Formula; Symmetry; Functional; Binding energy of a hydrogen-like donor [meV]; Orbital radius of a hydrogen-like donor [Å]; Static permittivity that screens a point charge
Ga5Hg4KS6Se6; #1; DFT (r2SCAN); 15.03; 34.2; 14.0